* 2-atom Rh nanocluster on the (101) face of α-cristobalite SiO₂ carrying 2.4 Me3SiO groups/nm² and 2.4 OH groups/nm², most stable configuration found, no reaction with the surface: GGA-PBEsol (remark: the same calculation in r2SCAN+rVV10 missed its lab check; an atom lies within the surface; may include a change of the surface itself; rests on an intact structure that is metastable against reacting with the surface; a cluster changed between flat and heaped in this method; the flat form isn't level) Eb/n relative to isolated adatoms (positive = attractive) 0.64 eV, ΔE for detaching one adatom to infinite separation on the surface 1.27 eV
* Ni ad-cluster of 2 atoms on Si(111) with full H termination, one H to each top Si atom, lowest-energy configuration found, surface reaction allowed: GGA-PBEsol (remark: the same calculation in r2SCAN+rVV10 missed its lab check; an atom lies within the surface; includes the cost of raising sunken adatoms to the surface; it reacts with the surface, and a lower structure may well be missing) Eb/n relative to isolated adatoms (positive = attractive) -0.17 eV
* W_5 cluster on the clean Ti-terminated TiN(111) surface, most stable configuration found, no reaction with the surface: RPBE (remark: the same calculation in r2SCAN+rVV10 missed its lab check; the program warned about an electronic state; the slab's magnetism may be an artefact) Eb/n relative to isolated adatoms (positive = attractive) 1.20 eV, ΔE for detaching one adatom to infinite separation on the surface 1.23 eV